Computed values

## pristine α-Al2O3(1-102), C atom (in C5H7O2; bonded to 3 H and C; one of 2 alike) of reacted acetylacetone (enol) (split into C5H7O2 (on Al) and H (on O)), 0.82 nm⁻² coverage
HSE06 ΔSCF on r²SCAN+rVV10 geometries results
remark: other products may be lower
C 1s BE (vs. E_vac of the adsorbate-free surface, one-point calibration to experiment): 290.45 eV

## Ru(C2H5)Cp(CO)2 adsorbed on Ru(0001) precovered with 7.5 CO per nm², 1.59 nm² cell
RPBE//rev-vdW-DF2 results
remark: the same calculation in rev-vdW-DF2 missed its lab check on clean surfaces
binding energy to the surface (negative if bound): 1.55 eV
ΔΔE_ads vs. clean surface (positive = weaker binding): 1.90 eV

## near-interface V_O–F defect in the m-HfO2(001)/a-SiO2 stack, within monoclinic HfO2, 0.7 Å away from interface no. 1
TASK results
remark: one site in one model; shallow levels aren't counted; its rebonding leaves an atom further out short of a bond
stable charge state (EF at VBM of monoclinic HfO2): 1 e
thermodynamically stable charge q with EF at EC of monoclinic HfO2: -1 e

## (Bi, Na) co-doped BaTiO3 perovskite (1 Bi and 1 Na on Ba sites per 8 f.u.), lowest-energy configuration found, zero stress, space group Cm, pseudocubic axes with a ≤ b ≤ c
GGA-PBEsol results
remark: not checked against measurements; functionals give different space groups; the cell is polar, so this may be a frozen ferroelectric's response; includes local shifts around the defects
polarization estimated from nominal ionic charges: 35.1 μC/cm²

## SiO2 on Si(111), Si atom (bonded to 4 O at 1.60 to 1.63 Å; 3.7 Å from the defect's centre; 1.7 Å into the amorphous SiO2 from the interface) at interstitial H (charge 0; spin moment 1 μB; 2.0 Å into the amorphous SiO2 from the interface) in a stack
PBEsol ΔSCF on HSE06 geometries results
remark: atoms' shifts narrowly missed their lab check; one small model of the interface; a bond of the stack has broken; the frozen core made Si's shifts 12% too large in test molecules; includes this model's interface dipole
initial-state Si 2p CLS vs. the mean line of the defect-free Si interior: 1.21 eV
final-state contribution to the Si 2p core-level shift relative to the mean line inside defect-free Si: 1.85 eV

## β-gallium oxide [C2/m], substitutional C impurity at the O site adjacent to H at an interstitial site, 3-coordinate O site, mean O–Ga bond length 1.91 Å, spin-only moments 1 μB (charge +2) and 0 μB (charge +1), charge +1 in a higher-lying local minimum
HSE results
remark: it has rearranged away from the named sites; one charge is never the lowest (negative U)
(2+/+) thermodynamic transition level above the valence band edge: 1.96 eV
(2+/+) thermodynamic transition level below the conduction band edge: 2.25 eV

## polar Pca2₁ HfO2 with cation-site fractions of 3.12% Ca and 3.12% W, mechanically free, single SQS configuration Hf30CaWO64, uniform polarization flip, spacer layers turn polar and polar layers turn into spacers
HSE06 on r²SCAN+rVV10 geometries results
remark: another path to the same state is lower
theoretical E_gap (at the transition state): 4.4 eV

## Si(110) with one Si-H bond per outermost atom, of which 4.8 per nm² are converted to Si-F, recoil ejection of F from the surface, momentum imparted along the outward normal to F lying 0.01 Å below the uppermost atom and held to the surface by 1 F-Si bond, 1.25 nm² surface cell at 0 K
r²SCAN results
remark: Bader's method divides the host's own bonds unreliably
mean partial charge from Bader analysis on the silicon attached to it before momentum transfer: 0.88 e

## the third transition state in the aqueous cleavage of the Ge-O bond of Ge(OH)3-OGe(OH)3 (a cluster model of GeO2) by H3PO4, 4 further explicit waters, etchant at 1 mol/L, associative path; at this point: Ge-O breaks
B3LYP-D4/C-PCM results
interatomic distance r(Ge-O) for the bond to the departing group: 2.610 Å
absolute value of the imaginary frequency: 42 1/cm

## perovskite BaTiO3 with 4 Ca for Ba and 4 Zr for Ti in 8 formula units, one quasi-random cell, stress-free, space group P1
LDA results
remark: not checked against measurements
theoretical E_gap: 2.5 eV

## SiO2 on pseudomorphic Si0.75Ge0.25(001) with the in-plane lattice constant of Si, Si dangling bond (backed by two Si and one Ge, a model of the Pb1 centre) with Sb in place of the Si near the interface, z = 1.0 Å into Si0.75Ge0.25, with z = 0 at interface 1
r²SCAN results
remark: one site in one model; not checked against measurements
passivation reaction energy (negative if exothermic) exchanging atoms with rhombohedral Sb and Si (Fermi level at mid-gap of Si0.75Ge0.25): -0.71 eV

## a-InGaZnO4 functionalized with OH at 6.9 groups/nm², Hf atom (in C6H16HfN2; bonded to 2 N, and to 3 O of the surface) of the adsorbed product of the step O-H* + O-Hf(NEtMe)3* → (O)2Hf(NEtMe)2* + HNEtMe (earlier: Hf(NEtMe)4 binds at O-H and loses NEtMe as HNEtMe), 0.86 nm⁻² coverage
PBEsol ΔSCF on r²SCAN+rVV10 geometries results
remark: its lab check passed, but had no case like this; one small patch, and a learned potential made the glass; the surface is metastable, as it has a lower form; its calibration, in a metal, may not carry over; the product may have lower forms; less sure for a transition metal in a compound
Hf 4f7/2 BE (vs. E_vac of the adsorbate-free surface, one-point calibration to experiment): 20.31 eV

## amorphous mixed oxide of indium, gallium and zinc in the atomic proportions 1:3:6, Zn atom (neighbours O at 1.92, 1.95, 2.15 and 2.37 Å; nearest metal In at 2.81 Å; 1.94 Å from the defect) at an O vacancy with one H 2.8 Å away (charge 0; as H on metal; the missing O was bonded to 2 In, 1 Ga and 1 Zn; the metals nearest to the vacant site are In at 1.2 Å, Zn at 1.9 Å, Ga at 2.5 Å, In at 3.2 Å and Zn at 3.4 Å)
LAK on r²SCAN geometries results
remark: a learned potential made the glass; it may ionize in a larger cell; this form is never the stable one in HSE06
atomic s spin population ρs in the PAW sphere: 0.029 electrons
l = 1 projected spin population in the atom's PAW augmentation sphere: 0.026 electrons
d-orbital spin population in the atom's PAW sphere: 0.013 electrons

## amorphous mixed oxide of indium, gallium and zinc in the atomic proportions 1:4:1, O atom (neighbours Ga at 1.90 Å (which has 4 O), Ga at 1.91 Å (3 O), In at 2.08 Å (4 O); 2.65 Å from the defect) at an O vacancy holding one H (charge 0; as H on metal; the missing O was bonded to 3 Ga; nearest metals Ga at 1.8 Å, Ga at 2.1 Å, Ga at 2.3 Å, Zn at 2.8 Å and Ga at 3.1 Å)
HSE06 on r²SCAN geometries results
remark: not checked against measurements; a learned potential made the glass; this form is never the stable one in HSE06
isotropic hyperfine interaction constant of the ¹⁷O nucleus: -64.9 MHz
smallest-magnitude ¹⁷O A-tensor principal component: -56.3 MHz
principal ¹⁷O hyperfine coupling constant of intermediate magnitude: -56.5 MHz
largest-magnitude principal component of the oxygen-17 hyperfine interaction: -81.7 MHz

## 2L WSSe (SWSe–SeWS, AbA BcB stacking), out-of-plane pressure of 4 GPa, stacking labeled bottom to top, anions in uppercase
LDA results
remark: not checked against measurements
VBM relative to the vacuum level above: -5.723 eV
CB edge position vs. top vacuum level: -4.515 eV

## W_Ga-F complex near the a-HfO2/a-InGaZnO4 interface, 2.8 Å deep in a-InGaZnO4, measured from interface 1
HSE results
remark: one site in one model; a lower state of another sort isn't counted; its depth differs with its charge; not checked against measurements
Eb (positive if bound) vs. interstitial F 5.0 Å into amorphous InGaZnO4, EF at the valence band maximum of amorphous InGaZnO4: 0.70 eV
E_bind (> 0 if bound) relative to interstitial F 5.0 Å into amorphous InGaZnO4, EF at mid-gap (a-InGaZnO4): 0.70 eV
binding energy of F relative to interstitial F at 5.0 Å into the amorphous InGaZnO4, positive for bound, EF at the a-InGaZnO4 CBM: 0.70 eV